- Fe2AlB2 MAB phase(100), film 7.2 angstroms in thickness: PBEsol total magnetic moment per atom 0.4 μB/atom
- monoclinic Na4MnNiCl8 (space group No. 10): HSE06 total magnetic moment per atom 0.5 μB/atom